First-principles data

## BiSbSeTe2 in Pm
PET-OMat-S+D3(BJ) (machine-learned potential) results
remark: without LO-TO splitting
highest phonon wavenumber at q = 0 (without LO–TO splitting): 167 cm^-1